Calculated properties

Formula; Space group; Method; Result
Au1 Cu1 Pt2; R-3m; DFT (r2SCAN); "shortest Pt–Cu bond length 2.62 Å; Au–Au nearest-neighbor distance 2.77 Å"
Bi2 Pd8 Sb1; Immm; DFT (r2SCAN); "shortest Pd–Sb bond length 2.79 Å; Pd–Pd nearest-neighbor distance 2.81 Å; shortest Pd–Bi bond length 2.82 Å"